DFT results

RPBE+D3 predicts that a neutral vacancy on the N sublattice (site 5 of 8) in GeN$_{8}$Si$_{5}$ (Pm) (28-atom host supercell) (remark: doubtful) has a total spin magnetic moment of the cell of 0.499 μ_B and a max. atomic spin moment m$_{s}$ of 0.073 μ_B. PBE gives a Cu-on-Zn substitution (site 2 of 3) in CdO$_{4}$Zn$_{3}$ (P3m1) (1 out of 12) a total spin magnetic moment of the cell of 1.062 μ_B and a max. atomic spin moment m$_{s}$ of 0.564 μ_B.